DFT results

When langasite-type Ga3O14Si2Sr3Ta (start: r²SCAN) is calculated with G0W0@r2SCAN, the smallest direct quasiparticle gap from G0W0 on top of r2SCAN is 6.75 eV and the ΔEg (direct minus fundamental, G0W0 from r²SCAN) is 0.06 eV.